When a shorted capacitor of wurtzite Ga0.67Sc0.33N (0001) between Ir-ended IrAl(001) electrodes (8 cation planes thick, ordered alloy with zigzag chains of the rarer cation, CsCl-type IrAl strained to fit the film, abrupt single-domain model, at the interface that the polarization points away from) is calculated with r2SCAN+rVV10 (remark: not checked against measurements), the area-normalised count of contacts from film nitrogen to electrode iridium is 11.7 per nm², the smallest interatomic separation between film-side N and electrode-side Ir is 2.02 Å, the mean separation of film N and electrode Ir atoms in contact across the interface is 2.12 Å, the area-normalised count of contacts from film gallium to electrode iridium is 8.2 per nm², the smallest interatomic separation between film-side Ga and electrode-side Ir is 2.74 Å and the mean separation of film Ga and electrode Ir atoms in contact across the interface is 2.96 Å.